DFT results

When trigonal TiSnTe4 [No. 156] (+0.75% (0001) biaxial strain) is calculated with r2SCAN+rVV10, the lattice constant a is 4.002 Å, the lattice constant c is 13.24 Å, the density is 6.120 g/cm³, the mean distance to the nearest neighbour is 2.864 Å, the shortest distance from Te to its first shell of neighbours is 2.807 Å and the longest distance from Te to its first shell of neighbours is 2.923 Å.

When rhombohedral MgRh5 [No. 155] (P = 3 GPa) is calculated with DFT-r2SCAN, the lattice constant a is 4.705 Å, the lattice constant c is 12.99 Å, the density is 10.77 g/cm³, the mean distance to the nearest neighbour is 2.642 Å, the shortest distance from Mg to its first shell of neighbours is 2.676 Å and the longest distance from Mg to its first shell of neighbours is 2.717 Å.